Calculated properties

Q: What does HSE06+D3 give for CaIn2Se4 [Fddd]?
A: The theoretical band gap is 2.55 eV.